Simulation summary

When PdGaBr₆ (palladium gallium bromide) (P1̄, #2) is calculated with WC, the theoretical band gap is 0.0 eV.